Computed values

Ti2NbN3 (I4/mmm), (110) surface, 8.6 Å film; DFT (PBEsol); surface energy per unit area 1.43 J m-2
alpha-gallium(III) nitride, Mn substituting for Ga, substituted fraction x = 1/18; DFT (PBEsol); a-axis length 3.182 angstrom; lattice constant c 5.192 angstrom; average distance from the dopant site to its 4 nearest neighbors 1.961 angstrom; relative variation of the volume per atom 0.115 %
α-Mg3Bi2 (P-3m1), (11-20) surface, 4.7 Å film; DFT (PBE); conduction band minimum below the vacuum level 3.21 eV
Mg2CdZnO4(11-20) surface (No. 156), film thickness 6.7 Å; DFT (PBE); VBM depth below vacuum 5.75 eV
HfSnMoS6, Ga substituting for Sn in a sheet, substituted fraction x = 1/4; DFT (r2SCAN) (remark: doubtful); largest local spin magnetic moment μ_spin 1.711 μ_B
C15 ZrV2, Sc substituting for Zr, substituted fraction x = 1/8; DFT (PBEsol); a-axis length 7.261 angstrom; average distance from the dopant site to its 16 nearest neighbors 3.055 angstrom; relative variation of the volume per atom 0.131 %
Sn3Ge4Si5 (No. 156), neutral Ge antisite on the Sn site (site 3 of 3), cell size N_atoms = 36; PBE0; calculated largest gap near E_F 0.416 eV; calculated E_gap (HOMO-LUMO) 0.416 eV
HfZr3O8 (No. 38), N substituting for O (site 2 of 6), 6.25% N doping; SCAN; calculated largest gap near E_F 2.694 eV; calculated E_gap (HOMO-LUMO) 0.878 eV